{"formula": "BaNiAuP", "sg": "P4/nmm", "case": "(100) surface, 5.8 Å film", "xc": "HSE", "remark": "doubtful", "E_vac − EF [eV]": 3.04}
{"formula": "La5Si2Sb", "sg": "Fmmm", "case": "V_Sb⁰, relative to the pure elements, supercell of 32 atoms", "xc": "MACE-MPA-0 (machine-learned potential)", "formation energy [eV]": 3.47}
{"formula": "MnMoP2", "sg": "P6_3/mmc", "case": "V_P⁰, cell size N_atoms = 32", "xc": "PBEsol+DMFT", "largest local d moment surviving at long times in the paramagnet [Bohr magnetons]": 2.113, "max. d-shell μ_inst [Bohr magnetons]": 2.623}
{"formula": "Sc2VAlO6", "sg": "R3", "case": "Si_Al, substitution level 1/4", "xc": "HSE", "remark": "doubtful: the run may have ended in a false, metastable or unconverged electronic or spin state", "calculated widest DOS gap near the Fermi level EF [eV]": 2.050, "calculated ε(lowest unoccupied) − ε(highest occupied) [eV]": 0.000, "highest spin moment of any atom [Bohr magnetons]": 1.832}
{"formula": "ordered PbCd3Se2Te1.5S0.5", "sg": "Fmm2", "xc": "HSE", "average distance from S to its 4 nearest neighbors [angstrom]": 2.722}
{"formula": "RbO8", "sg": "P4/mmm", "case": "V_O⁰, 36-site supercell, μ_O at the O-rich limit", "xc": "r2SCAN+D3(BJ)", "remark": "doubtful", "formation energy [eV]": 1.26}
{"formula": "YCoRuGe2", "sg": "I-4m2", "case": "(100) facet, film 4.0 angstroms in thickness", "xc": "HSE", "remark": "doubtful", "E_vac − EF [eV]": 4.26}
{"formula": "NaCuBrI", "sg": "P3m1", "case": "(11-20) facet, film 10.8 angstroms in thickness", "xc": "GGA-PBEsol", "calculated smallest valence-to-conduction band gap at the same k-point [eV]": 1.828}
{"formula": "LaNiZn", "sg": "P-62m", "xc": "LAK", "density of states within about 0.4 eV of the Fermi energy [states/eV per atom]": 0.654}
{"formula": "Hf2WTiO8", "sg": "Pm", "case": "Nb_Hf (site 1 of 2), substitution level 1/4", "xc": "GGA-PBEsol", "remark": "doubtful", "substitutional energy [eV]": 2.72}
{"formula": "Sc2Hf2PdPt11", "sg": "I4/mmm", "xc": "r²SCAN", "formation enthalpy [eV per atom]": -1.15}
{"formula": "Na2BiSbTe4", "sg": "P2/m", "case": "Ti_Sb, substitution level 1/4", "xc": "DD-RSH-CAM", "total magnetization of the cell [Bohr magnetons]": 1, "highest spin moment of any atom [Bohr magnetons]": 0.958}